Crystal, System, Theory, Remark, Result
AlMe2Cl adsorbed on bare anatase TiO2(101), "coverage 0.86 per nm², intact", r2SCAN+rVV10, -, "distortion energy of the surface on adsorption 0.71 eV; deformation energy of the adsorbate 0.74 eV; interaction energy of the deformed adsorbate and surface -3.57 eV; E_ads,nl (nonlocal dispersion part of the adsorption energy) -0.40 eV"
Ru(0001) (clean surface), "reaction Ru(EtCp)(dmpd) → C14H19Ru* + H* (by C-H scission; Ru(EtCp)(dmpd) = (2,4-dimethylpentadienyl)(ethylcyclopentadienyl)ruthenium) at a full inhibitor layer of acetylacetone (enol) (bound by Hacac → C5H7O2* + ½ H2; 2.5 per nm²), 1.57 nm² cell", rev-vdW-DF2//r2SCAN+rVV10, "not checked against measurements; the inhibitors move aside, over an unknown barrier", "ETS relative to the separated reactants 0.82 eV; barrier height measured from the adsorbed state 1.67 eV; ΔETS, inhibited minus uninhibited surface, each at its best site 1.98 eV; reaction energy with the products still adsorbed, referenced to the separated reactants 0.42 eV"